1. TiNbSi₂ in Immm, #71, -3.6% uniaxial strain along [010], other dimensions held: PET-MAD-S 1.6 (machine-learned potential) lowest optical-branch frequency at the BZ center (negative for an imaginary mode) 76.89 cm⁻¹
2. CaLu₂FeO₆ in R-3, #148: MACE-MPA-0 (machine-learned potential) lowest optical-branch frequency at the BZ center (negative for an imaginary mode) 123.6 cm⁻¹
3. TlSbO2 in P4mm: PBE+D3(BJ) lowest optical-branch frequency at the BZ center (negative for an imaginary mode) 79.51 cm⁻¹, direction-averaged optical dielectric constant 7.412, static refractive index n(0) averaged over directions 2.723
4. Mg₂AgZn in Fm-3m, #225: DFT-r2SCAN lowest optical-branch frequency at the BZ center (negative for an imaginary mode) 91.21 cm⁻¹
5. InScN₂ in P-4m2, #115, on the lattice of InGaN2: DFT-PBE lowest optical-branch frequency at the BZ center (negative for an imaginary mode) 137.3 cm⁻¹
6. In₃GaTe₄ in I-42m, #121: DFT-PBEsol lowest optical-branch frequency at the BZ center (negative for an imaginary mode) -33.56 cm⁻¹
7. Pb₂SeTe in R-3m, #166, -0.5% biaxial strain in the (0001) plane: DFT-r2SCAN lowest optical-branch frequency at the BZ center (negative for an imaginary mode) 25.35 cm⁻¹
8. Cs₂PdCl₄ in P4/mmm, #123, on the lattice of Tl2PdCl4: DFT-r2SCAN lowest optical-branch frequency at the BZ center (negative for an imaginary mode) 71.27 cm⁻¹
9. CuAu-I ordered InGaAs2 in P-4m2, +3% uniaxial strain along [110]: AM05 lowest optical-branch frequency at the BZ center (negative for an imaginary mode) 61.00 cm⁻¹
10. BeBr₂ in Ibam, #72, -1.2% uniaxial strain along [001]: PBE+D3(BJ) lowest optical-branch frequency at the BZ center (negative for an imaginary mode) 50.03 cm⁻¹, direction-averaged optical dielectric constant 3.133, static refractive index n(0) averaged over directions 1.770
11. Lu₃NTe₃ in P-62m, #189: DFT-PBE lowest optical-branch frequency at the BZ center (negative for an imaginary mode) 45.87 cm⁻¹
12. AlPS4 in P-42c, +3% biaxial strain in the (001) plane, other dimensions held: rev-vdW-DF2 lowest optical-branch frequency at the BZ center (negative for an imaginary mode) 62.11 cm⁻¹
13. fct FePt: DFT-PBE lowest optical-branch frequency at the BZ center (negative for an imaginary mode) 156.7 cm⁻¹
14. Si2GeSn in P3m1, +2% biaxial strain in the (0001) plane: DFT-r2SCAN lowest optical-branch frequency at the BZ center (negative for an imaginary mode) 61.42 cm⁻¹
15. CoNi₂Pd in Cmmm, #65: EAM (force field) lowest optical-branch frequency at the BZ center (negative for an imaginary mode) 90.33 cm⁻¹
16. PbVCSn in P3m1, #156: PET-OMat-S (machine-learned potential) lowest optical-branch frequency at the BZ center (negative for an imaginary mode) 42.25 cm⁻¹
17. AgAu₃O₂ in R-3m, #166, -0.75% biaxial strain in the (0001) plane: DFT-PBEsol lowest optical-branch frequency at the BZ center (negative for an imaginary mode) 64.01 cm⁻¹
18. VFePd₃Ni₃ in P-4m2, #115: SevenNet-l3i5 (machine-learned potential) lowest optical-branch frequency at the BZ center (negative for an imaginary mode) 68.71 cm⁻¹
19. wurtzite GaN in P63mc: RPBE lowest optical-branch frequency at the BZ center (negative for an imaginary mode) 136.0 cm⁻¹, direction-averaged optical dielectric constant 6.096, static refractive index n(0) averaged over directions 2.469; vs experiment: electronic permittivity 5.35 (wurtzite, high-frequency), refractive index 2.4 (hexagonal)
20. InAl₃P₂As₂ in Pmm2, #25, +3% biaxial strain in the (010) plane, other dimensions held: DFT-PBEsol lowest optical-branch frequency at the BZ center (negative for an imaginary mode) 63.81 cm⁻¹
21. Sc₂CS in R3m, #160, on the lattice of In2CS: DFT-PBE lowest optical-branch frequency at the BZ center (negative for an imaginary mode) 81.32 cm⁻¹
22. zinc-blende BP in F-43m, +1.5% biaxial strain in the (001) plane: r²SCAN+D3(BJ)-ATM lowest optical-branch frequency at the BZ center (negative for an imaginary mode) 804.9 cm⁻¹, direction-averaged optical dielectric constant 8.760; vs experiment: unstrained BP (zinc-blende, F-43m): electronic permittivity 8.2
23. BiGa₃N₄ in Pm, #6: PET-MAD-S 1.6 (machine-learned potential) lowest optical-branch frequency at the BZ center (negative for an imaginary mode) 83.45 cm⁻¹
24. Ge₃Si in P3m1, #156: GFN1-xTB (tight binding) lowest optical-branch frequency at the BZ center (negative for an imaginary mode) 44.75 cm⁻¹